Calculated properties

HISS predicts that W2Rh in Fd-3m has a lowest optical phonon at the zone centre (negative if imaginary) of 52.81 cm⁻¹.
PBEsol predicts that monoclinic Na₄AuBr₂Cl in P2/m has a static dielectric constant of 7.5.